First-principles data

crystal	symmetry	case	functional	remark	result
molybdenum ditelluride (MoTe2)	-	2D sheet, in-plane uniaxial ε = +4.5%, ⊥ shortest lattice translation, other dimensions kept constant	HSE06@PBE	-	theoretical band-gap energy 1.45 eV
Re1 S2 Se2 Ta1	P3m1, trigonal	-	LDA	doubtful: it includes the strain energy of another functional's geometry	E_f -0.68 eV per atom
La1 O8 Ta2 Y1	P2, monoclinic	applied [010]–[100] shear of +3%	PBE	-	average electron effective mass 1.81 m0
Ag5 In3	Pm, monoclinic	-	SevenNet-0 (machine-learned potential)	-	E_f -0.03 eV per atom
Al2 O6 Sr1 Zr1	R32, rhombohedral	-	PBE	-	average electron effective mass 1.69 m0
As1 B1 In2 Sb2	Imm2, orthorhombic	-	r2SCAN	-	theoretical band-gap energy 0.00 eV
Ni3 Pd1 Si2	P-3m1, trigonal	-	PBEsol	-	DOS near E_F (about ±0.2 eV) 0.563 states/eV per atom
ordered Zr0.25Ti0.75O2	Cm, monoclinic	(100)-plane biaxial strain: -1%	PBE	doubtful	average electron effective mass 2.06 m0